r2SCAN+rVV10 gives GaInCuAgS4 in I-4, no. 82 an incompressibility of 75 GPa.
r2SCAN+rVV10 gives ordered Sn0.5Ge0.5F2 in Aem2, no. 39 an incompressibility of 20 GPa.
r2SCAN meta-GGA predicts that HfCuKS3 in P2_1/m, no. 11 has an incompressibility of 43 GPa.
r2SCAN+rVV10 predicts that ScAg3Sb2S6 in R3, no. 146 has an incompressibility of 31 GPa.